Task: estimate the BLYP+D3(BJ) result for hexagonal Na3Sb [P63/mmc].
Answer: hole mass (harmonic mean over directions) 0.294 m_e

Task: estimate the GLLB-SC result for ZrPdSn [F-43m].
Answer: hole mass (harmonic mean over directions) 0.552 m_e

Q: What does DFT (PBEsol) give for rock-salt CsBr [No. 225] (remark: doubtful)?
A: The hole mass (harmonic mean over directions) is 1.393 m_e.

Q: What does DFT (PBEsol) give for Al2 N3 Sc1 [No. 156] (in the unit cell of GaAl2N3)?
A: The hole mass (harmonic mean over directions) is 1.584 m_e.

Q: What does DFT (PBEsol) give for Ga1 N2 Y1 [No. 115]?
A: The hole mass (harmonic mean over directions) is 1.358 m_e, the shear modulus (Hill average) is 32.59 GPa, the Young's modulus (Hill average) is 90.58 GPa, the elastic constant C11 is 224.6 GPa and the elastic constant C12 is 67.35 GPa.

Q: What does DFT (PBE) give for K1 Rb1 Te1 [No. 216] (remark: doubtful)?
A: The hole mass (harmonic mean over directions) is 2.540 m_e.

Q: What does DFT (PBEsol) give for Ca2 P2 Zn1 [No. 139] (remark: doubtful: the gap is so narrow that the bands may be inverted)?
A: The hole mass (harmonic mean over directions) is 0.382 m_e.

Q: What does DFT (PBE) give for zinc-blende ZnSe [No. 216] (ε_biax = +0.75% in the (001) plane)?
A: The hole mass (harmonic mean over directions) is 0.230 m_e, the energy relative to the unstrained cell is 0.606 meV/atom and the mean in-plane stress, positive in tension is 0.541 GPa.
Experimentally, unstrained ZnSe (zincblende, F-43m) has a hole mass of 0.6 m_e.

Q: What does DFT (PBEsol) give for Hg1 O2 Rb2 [No. 139]?
A: The hole mass (harmonic mean over directions) is 2.117 m_e.

Task: estimate the DFT (PBEsol) result for β-NaN3 (at 5 gigapascals).
Answer: hole mass (harmonic mean over directions) 1.908 m_e

Task: estimate the r2SCAN meta-GGA result for Al2 As2 Ga1 P1 [No. 8].
Answer: hole mass (harmonic mean over directions) 0.255 m_e

Task: estimate the RPBE result for rutile GeO2 [No. 136].
Answer: hole mass (harmonic mean over directions) 1.317 m_e

Q: What does r2SCAN meta-GGA give for wurtzite AlN [P63mc] (+4.5% biaxial strain in the (0001) plane, other dimensions held)?
A: The hole mass (harmonic mean over directions) is 0.640 m_e, the energy relative to the unstrained cell is 65.11 meV/atom and the mean in-plane stress, positive in tension is 20.34 GPa.

Task: estimate the PBE+D3(BJ) result for Na2 O1 [No. 225] (at 5 gigapascals) (remark: doubtful).
Answer: hole mass (harmonic mean over directions) 5.474 m_e

Task: estimate the DFT-LDA result for Al1 Ga1 Sb2 [No. 115].
Answer: hole mass (harmonic mean over directions) 0.068 m_e

Q: What does DFT-LDA give for stishovite (SiO2) [No. 136]?
A: The hole mass (harmonic mean over directions) is 1.203 m_e.

Q: What does SCAN give for Br4 Li3 Na1 [No. 221] (remark: doubtful)?
A: The hole mass (harmonic mean over directions) is 0.932 m_e.

Q: What does WC give for NaCl-type CaS (under uniaxial strain of +2% in the [001] direction, other dimensions fixed)?
A: The hole mass (harmonic mean over directions) is 0.479 m_e.

Task: estimate the DFT (PBEsol) result for CsK2La3S6 [C2/m] (remark: doubtful).
Answer: hole mass (harmonic mean over directions) 0.756 m_e

Task: estimate the PBEsol+SOC result for Ge1 Si3 [No. 156] (uniaxial [0001] strain of -0.5%) (remark: doubtful: the gap is so narrow that the bands may be inverted).
Answer: hole mass (harmonic mean over directions) 0.205 m_e

Q: What does mBJ give for Ge2 S1 Te1 [No. 160] (ε_biax = +1.5% in the (0001) plane)?
A: The hole mass (harmonic mean over directions) is 0.130 m_e.

Q: What does GFN1-xTB (tight binding) give for As1 B1 [No. 187]?
A: The hole mass (harmonic mean over directions) is 0.161 m_e.

Q: What does DFT (PBE) give for Be1 S4 Zn3 [No. 215]?
A: The hole mass (harmonic mean over directions) is 0.465 m_e, the shear modulus (Hill average) is 38.94 GPa, the Young's modulus (Hill average) is 99.56 GPa, the highest zone-centre vibration of the computed cell is 481.4 cm⁻¹, the energy of mixing from ZnS and BeS in the F-43m structure is 21.75 meV/atom and the Poisson's ratio (Hill average) is 0.278.

Q: What does DFT (PBEsol) give for zinc-blende SiGe (ε_biax = +0.5% in the (001) plane)?
A: The hole mass (harmonic mean over directions) is 0.141 m_e, the shear modulus (Hill average) is 57.01 GPa, the Young's modulus (Hill average) is 137.8 GPa, the energy relative to the unstrained cell is 0.482 meV/atom and the mean in-plane stress, positive in tension is 0.774 GPa.

Q: What does DFT-LDA give for Cs3 F4 Rb1 [No. 221]?
A: The hole mass (harmonic mean over directions) is 1.500 m_e, the shear modulus (Hill average) is 12.84 GPa, the Young's modulus (Hill average) is 34.27 GPa, the highest zone-centre vibration of the computed cell is 167.1 cm⁻¹, the energy of mixing from CsF and RbF in the Fm-3m structure is 11.96 meV/atom and the Poisson's ratio (Hill average) is 0.335.

Task: estimate the GLLB-SC result for Hg1 S2 Zn1 [No. 156].
Answer: hole mass (harmonic mean over directions) 0.339 m_e

Task: estimate the DFT (PBEsol) result for 3C-GaP (at 1 gigapascals).
Answer: hole mass (harmonic mean over directions) 0.211 m_e
As measured, GaP (sphalerite, F-43m) at ambient pressure has a hole mass of 0.67 m_e.

Q: What does MS2 give for zinc-blende AlAs [F-43m]?
A: The hole mass (harmonic mean over directions) is 0.285 m_e.

Task: estimate the DFT-LDA result for As1 In3 P2 [No. 119] (remark: doubtful: the gap is so narrow that the bands may be inverted).
Answer: hole mass (harmonic mean over directions) 0.055 m_e

Q: What does DFT (PBEsol) give for cubic perovskite RbZnF3 (in the unit cell of KZnF3) (remark: doubtful)?
A: The hole mass (harmonic mean over directions) is 1.074 m_e.

Task: estimate the PBEsol+D3(BJ) result for C2 Ge1 Pb1 [No. 115].
Answer: hole mass (harmonic mean over directions) 0.150 m_e

Q: What does PBEsol+D3(BJ) give for ZB InP (at 2 gigapascals)?
A: The hole mass (harmonic mean over directions) is 0.148 m_e.
In experiments on InP (F-43m) at ambient pressure, the hole mass is 0.64 m_e (weighted average).